{"formula": "a-SiO2-coated a-InGaZnO4 (model structure 2)", "case": "added Cl atom (bonded to 1 Si at 2.12 Å and 1 In at 2.55 Å with an angle of 107°; 0.4 Å into the amorphous SiO2 from the interface) at an O vacancy with added Cl (charge +1; 0.4 Å into the amorphous SiO2 from the interface) in a stack", "xc": "HSE06", "remark": "one small model of the interface; includes a wider rearrangement of the stack", "chlorine partial atomic charge (IAO scheme, ground state) [e]": -0.17}